We ran PBEsol on rescaled r²SCAN geometries on an unsupported 1.08-nm-thick nanosheet with (001) faces, made of Al3Zr (zirconium trialuminide) (I4/mmm) (D0_23, 7 layers, both faces aluminum-terminated, cutting plane 2.14 Å above the next aluminum/zirconium layer) (remark: this method missed its lab check on elements' work functions) and found that its Φ is 4.32 eV.